Simulation summary

TiWSiGe in #25 was studied in PBEsol (remark: without LO-TO splitting), where its maximum zone-center phonon frequency (no LO-TO splitting) equals 403 cm⁻¹.
Al3Se2S2 in #12 was studied in PBEsol, where its formation energy from the elements equals -0.85 eV/atom.
Within PET-OMat-S (machine-learned potential), AgAuSr in #187 is found to have a lowest zone-center optical phonon frequency (negative if imaginary) of 57.93 cm⁻¹.
Within LDA, Ti3Al in I4/mmm is found to have a density of electronic states g(E) within roughly 0.2 eV on either side of the Fermi level of 1.026 states/eV per atom, a Fermi-surface average of v_F of 2.381 10⁵ m/s and a total energy with respect to the P63/mmc structure of 26.53 meV/atom.